Simulation summary

| Compound | Space group | Case | Functional | Remark | Energy relative to the unstrained structure [meV/atom] |
|---|---|---|---|---|---|
| Ta3Pd2 | I4/mmm | -2% isotropic strain within the (001) plane | HSE06 | doubtful | 12.41 |